First-principles data

r2SCAN meta-GGA gives Pa2Si2O9 (Pmmn) an enthalpy of formation of -3.45 eV per atom.
HSE06 hybrid DFT gives HfTa3SiB3O16 (P-4m2) an enthalpy of formation of -2.88 eV per atom.
r2SCAN meta-GGA predicts that Ruddlesden-Popper SrLa2Al2O7 (I4/mmm) has an enthalpy of formation of -3.51 eV per atom.
r2SCAN meta-GGA predicts that InGa5N6 (Pmc21) has an enthalpy of formation of -0.54 eV per atom.
r2SCAN meta-GGA gives Fe3Co3Rh2 (P4/mmm) an enthalpy of formation of -0.15 eV per atom.
r²SCAN+U gives LuCuO3 (Pbcm) an enthalpy of formation of -2.28 eV per atom.
r²SCAN+U predicts that dititanium trioxide (Pca21) has an enthalpy of formation of -3.13 eV per atom. In experiments on Ti2O3 (β, R-3c), the formation enthalpy is -1520.9 kJ/mol (298 K).
r2SCAN meta-GGA predicts that Li2SrMgF6 (R3) has an enthalpy of formation of -3.61 eV per atom.
r²SCAN+rVV10 predicts that Sr3PbSeS3 (P4/mmm) has an enthalpy of formation of -2.02 eV per atom.
HSE06 hybrid DFT predicts that SmBiO3 (R-3) has an enthalpy of formation of -2.29 eV per atom.
r²SCANh gives aluminium perrhenate (R3) an enthalpy of formation of -1.89 eV per atom.
r2SCAN meta-GGA gives Co2Fe4TeSe5 (P-6m2) an enthalpy of formation of -0.20 eV per atom.
r2SCAN meta-GGA gives WC-type hafnium monosulfide an enthalpy of formation of -1.71 eV per atom.
r2SCAN meta-GGA gives FeCo4Ni (P4/mmm) an enthalpy of formation of -0.04 eV per atom.
r2SCAN meta-GGA gives SiB4O8 (I-4) an enthalpy of formation of -2.60 eV per atom.
r²SCAN+rVV10 predicts that Ta4MoSe10 (P-3m1) has an enthalpy of formation of -0.84 eV per atom.
vdW-DF-cx predicts that Mo3N2 (P63/mmc) has an enthalpy of formation of -0.53 eV per atom.
HSE06+D3 gives Te4O9 (R-3) an enthalpy of formation of -0.97 eV per atom.
r2SCAN meta-GGA gives NaBaNb2O6 (Fm-3m) an enthalpy of formation of -2.95 eV per atom.
r²SCAN+rVV10 gives Tm5S7 (C2/m) an enthalpy of formation of -2.41 eV per atom.
r²SCAN+rVV10 predicts that BiMgCdAlTe2 (Imm2) has an enthalpy of formation of -0.45 eV per atom.
r²SCAN0 gives Sr3Lu4O9 (R32) an enthalpy of formation of -3.50 eV per atom.
r²SCANh gives NdTiNbO6 (P21/c) an enthalpy of formation of -3.40 eV per atom.
HSE06 hybrid DFT gives Al4Si3O12 (Pnma) an enthalpy of formation of -2.94 eV per atom.
HSE06 hybrid DFT predicts that Ca2HgAs2 (Cmc21) has an enthalpy of formation of -0.96 eV per atom.
r²SCAN+rVV10 gives AlSb3 (P3m1) an enthalpy of formation of -0.01 eV per atom.
r2SCAN meta-GGA predicts that V2Ru4CuGe (P4/mmm) has an enthalpy of formation of -0.30 eV per atom.
r2SCAN meta-GGA gives Hf2InB2 (P-6m2) an enthalpy of formation of -0.78 eV per atom.
r²SCAN+rVV10 predicts that SeO2 (P212121) has an enthalpy of formation of -0.73 eV per atom. Measurements on SeO2 (P42/mbc) find a formation enthalpy of -0.7791 eV/atom (crystalline, rotating bomb calorimetry).
rev-vdW-DF2 predicts that Ta3C (Immm) has an enthalpy of formation of -0.30 eV per atom.
r²SCAN+rVV10 gives CsKI2 (P4/nmm) an enthalpy of formation of -1.70 eV per atom.
r2SCAN meta-GGA predicts that Sc2CdZn (Fm-3m) has an enthalpy of formation of -0.34 eV per atom.